First-principles data

r2SCAN+rVV10//rev-vdW-DF2 run on CH2OH* dissociation to HCHO* + H* at the (110) surface of molybdenum (remark: not checked against measurements) finished: reaction energy at infinite separation of the adsorbed species = -1.35 eV
r2SCAN+rVV10//rev-vdW-DF2 run on N2H4* dissociation to 2 NH2* on the Ru(0001) surface covered with 9.8 NH per nm², supercell area of 1.02 nm² (remark: not checked against measurements; the layer rearranges into a higher form than its reference, and a lower one may exist) finished: reaction energy at infinite separation of the adsorbed species = -1.21 eV
rev-vdW-DF2 run on the reaction HCO* → CH* + O* on Rh(111) (remark: not checked against measurements) finished: reaction energy at infinite separation of the adsorbed species = -0.40 eV
rev-vdW-DF2//r2SCAN+rVV10 run on a-SiO2 (4.1 OH/nm²), reaction O-H* + SiH3(NiPr2) → O-SiH3* + HNiPr2 (SiH3(NiPr2) = (diisopropylamino)silane), surface cell area 1.45 nm² (remark: not checked against measurements; one patch of a glass that a learned potential made; the reference surface relaxed to a lower form; the slab has a lower form) finished: reaction energy from the separated reactants to the adsorbed products = -1.05 eV, overall reaction energy, separated reactants to separated products = -0.66 eV, desorption energy of the gaseous by-product = 0.38 eV
optB88-vdW//rev-vdW-DF2 run on the reaction CuO(Me-amd)* → CuO* + Me-amd* on Cu(111), Me-amd: N,N'-dimethylacetamidinate (remark: this method puts whole depositions too far uphill) finished: reaction energy at infinite separation of the adsorbed species = 0.76 eV